Computed values

When cobalt-site nickel (NiCo) (site 2 of 4) in TaNbW2Co8 (P3m1, #156) (1 in 24) is calculated with rev-vdW-DF2, the DOS within ~0.4 eV of EF is 1.500 states/eV per atom. We ran PBEsol on a (11-20) slab of YScSe2 (R3m, #160) (7.6 Å film) and found that its surface energy γ is 1.1 J m-2. We ran PBEsol+D3(BJ) on Mg4SeTe3 (R3m) and found that its calculated energy band gap is 2.0 eV. When InGa3Te2S2 (Cm) is calculated with LC-ωPBE+SOC, the calculated energy band gap is 4.5 eV. When a neutral Au interstitial in Sr2Au3Sn4Ge (P-4m2) (30-atom cell, from the pure elements) is calculated with HSE06 (remark: doubtful: it includes the strain energy of another functional's geometry), the energy of formation is 1.3 eV. When hafnium-site tantalum (TaHf) in Hf2TiNbSi8 (C222, #21) (1 in 8) is calculated with PET-OMAD-S (machine-learned potential), the ΔE_sub is 0.0 eV. When Cd substituting for In in RaIn2P2 (P63/mmc) (1 in 12) is calculated with CAM-B3LYP, the calculated largest spacing between adjacent energy levels near the Fermi level is 0.809 eV and the calculated HOMO-LUMO energy gap ΔEHL is 0.000 eV. When neutral zirconium on the hafnium site (ZrHf) in Hf2ZrW3C6 (C2/m, #12) (24-atom cell) is calculated with HSE06, the DOS within ~0.4 eV of EF is 0.226 states/eV per atom.